Simulation summary

1. Pca2₁ HfO₂ with Ba on 3.12% and Mo on 3.12% of the cation sites, stress-free, one quasi-random Hf30BaMoO64 cell, single domain, axis 1 the long one and 3 along the polarization as counted from fluorite: r2SCAN+rVV10 (remark: not checked against measurements; uncertain, as one strain is very soft) piezoelectric tensor component d31 -6.4 pm/V, piezoelectric tensor component d32 -1.2 pm/V, piezoelectric tensor component d15 -3.4 pm/V, piezoelectric tensor component d24 8.3 pm/V
2. polar orthorhombic (Pca21) HfO2 with Sc on 9.38% of the cation sites and V on 9.38% of the cation sites, stress-free, one quasi-random Hf26Sc3V3O64 cell, single domain, axis 1 the long one and 3 along the polarization as counted from fluorite: r2SCAN+rVV10 (remark: not checked against measurements; uncertain, as one strain is very soft) piezoelectric tensor component d31 -12.6 pm/V, piezoelectric tensor component d32 -1.4 pm/V, piezoelectric tensor component d15 -37.0 pm/V, piezoelectric tensor component d24 -9.9 pm/V
3. ZrO₂ (polar orthorhombic, No. 29) doped with V on 6.25% of cation sites and N on 3.12% of anion sites, stress-free, one quasi-random Zr30V2O62N2 cell, single domain, axis 1 the long one and 3 along the polarization as counted from fluorite: LDA (remark: not checked against measurements) piezoelectric tensor component d31 -7.8 pm/V, piezoelectric tensor component d32 -4.7 pm/V, piezoelectric tensor component d15 -10.3 pm/V, piezoelectric tensor component d24 6.6 pm/V